Task: estimate the rev-vdW-DF2 result for the band of the Si-O stretch of OH bonded to Si (mixed with the motion of the slab's own bonds; one mode per cell) at the reacting site after the step O-H* + (O)2Hf(C5H5)(NMe2)* → (O)3Hf(C5H5)* + HNMe2 (earlier: HfCp(NMe2)3 binds at O-H and loses NMe2 as HNMe2, then the grafted group loses NMe2 as HNMe2 to another O-H) on OH-terminated amorphous SiO2 (4.1 OH nm⁻²) (computational cell 1.5 nm² in area) (remark: such values missed their lab check in r2SCAN+rVV10; one small patch, and a learned potential made the glass; the product may have lower forms).
Answer: harmonic vibrational wavenumber ν̃ 953 cm^-1